Task: estimate the HSE06 on r2SCAN geometries result for an O atom (bonded to 3 In; 2.90 Å from the defect) at an O vacancy with one H 2.3 Å away (charge -1; as H on metal; the missing O was bonded to 2 In and 1 Ga; the metals nearest to the vacant site are Ga at 1.4 Å, In at 1.8 Å, In at 2.2 Å, Ga at 3.3 Å and Zn at 3.5 Å) in InGaZnO4 (amorphous, quench rate = 3 K/ps) (remark: such values missed their lab check; a learned potential made the glass; metals trap two of the electrons, and in HSE06 such forms are almost never as stable as charge +1).
Answer: nuclear quadrupole coupling constant C_Q of ¹⁷O 5.08 MHz